First-principles data

Compound  Method  Remark  Result
(001) Si/SiO2 interface (model B) with boron diffusing along Si³⁺-Si³⁺-O (entry #2, Si-Si = 2.26 Å, Si-O-Si = 125°)  HSE06 hybrid DFT  -  formation energy relative to the atom in crystalline Si 4.13 eV; energy change in the hop -2.57 eV; migration barrier 0.29 eV
single O hop via Si⁰-Si²⁺-O (Si(001)/SiO2 interface, model B, entry #12, r(Si-Si) = 2.34 Å, θ(Si-O-Si) = 138°)  r2SCAN (VASP, on a learned potential's structure, repeats: 2x2x1)  -  formation energy relative to the atom in crystalline Si -0.89 eV
Si hopping along O-Si⁴⁺-O in amorphous SiO2 with an oxygen vacancy (around 13: Si-O-Si 120° and 151°)  HSE06 hybrid DFT  -  formation energy relative to the atom in crystalline Si 4.50 eV; energy change in the hop -0.04 eV; migration barrier 1.44 eV
O-Sn-O migration pathway of Ge at the Si(110)–SiO2 boundary with Sn in place of Si⁴⁺ and +2.0% applied strain (structural model D, 127° and 123° Si-O-Si angles around site 6)  HSE06 hybrid DFT  the structure didn't stay intact  formation energy relative to the atom in crystalline Si 1.40 eV
As diffusion via Si⁰–Si¹⁺–O at a thick SiO2/Si(001) interface (model G, entry 26, d(Si–Si) = 2.33 Å, ∠Si–O–Si = 137°)  HSE06 hybrid DFT  -  formation energy relative to the atom in crystalline Si 2.77 eV; energy change in the hop -0.760 eV; migration barrier 0.72 eV
Ge migration along the O-Si⁴⁺-O path at a rough Si(001)/SiO2 interface (around site 8, Si-O-Si angles 128° and 133°)  r2SCAN (VASP, on a learned potential's structure, mesh: 2)  -  formation energy relative to the atom in crystalline Si 2.70 eV
Si³⁺–O–Si⁴⁺ migration path of Sb across site 5 (Si(110)/SiO2 interface, model B, θ(Si–O–Si) = 127°)  HSE06 hybrid DFT  -  formation energy relative to the atom in crystalline Si 3.35 eV
P hopping along Si²⁺-O-Si²⁺ at a Si(001)/SiO2 interface, model B (across 8: Si-O-Si 138°)  HSE06 (CP2K, on relaxed structures, arrangements: 3)  -  formation energy relative to the atom in crystalline Si 2.17 eV
C hopping in a-SiO2 (path Ge–O–Si⁴⁺, Ge replacing Si⁴⁺, model B, across 31, θ(Si–O–Si) = 138°)  HSE06 (CP2K, on relaxed structures)  -  formation energy relative to the atom in crystalline Si 3.52 eV
S migrating along Si³⁺–O–Si³⁺ at the Si(110)/SiO2 interface (model D, across site 13, Si–O–Si angle of 137°)  HSE06 hybrid DFT  -  formation energy relative to the atom in crystalline Si 1.21 eV; energy change in the hop 0.04 eV; migration barrier 0.53 eV
Si⁰–Si³⁺–O diffusion pathway of argon for entry 7 (2.35 Å Si–Si bond, 131° Si–O–Si angle) in model F of the thick interface between (001)-oriented silicon and SiO2  HSE06 hybrid DFT  -  formation energy relative to the atom in crystalline Si -5.88 eV; energy change in the hop -0.580 eV; migration barrier 0.0500 eV
atom of gallium migrating along Si(0)–Si(II)–O at the model A (001) Si–SiO2 interface (entry 57, 2.32 Å Si–Si bond, 148° Si–O–Si angle)  HSE06 (VASP, on relaxed structures, mesh: 4)  -  formation energy relative to the atom in crystalline Si 2.99 eV